EuCuSH (P4/nmm) by PBEsol => theoretical density 7.053 g/cm3, avg. NN distance r<sub>NN</sub> 2.366 Å, a-axis lattice constant 3.781 Å, c 8.187 Å, mean distance between the hydrogen site and the 8 closest atoms 2.509 Å